[r²SCAN] ZrV2O7 (Pa-3), Bi substituting for Zr, 1 in 4: lattice constant a = 8.957 Å, mean distance from the doped site to its 6 nearest neighbours = 2.191 Å, change in volume per atom = 1.445 %
[r²SCAN] Ge5Si2 (Imm2), neutral Ge vacancy (site 6 of 6), 28-atom cell, Ge-rich: formation energy = 2.97 eV